Task: estimate the SCAN result for Cs2Pb2I5Br in I4/mmm (remark: doubtful: the cell and its end members may not have kept one structure).
Answer: energy of mixing from CsPbBr3 and CsPbI3 in the Pm-3m structure 3.379 meV/atom